Computed values

crystal, space group, method, energy above the convex hull [meV/atom], theoretical density [g/cm³], formation energy with SOC [eV per atom]
Co3TeO8, C2/c, r2SCAN+U+rVV10, 141, 5.67, -0.993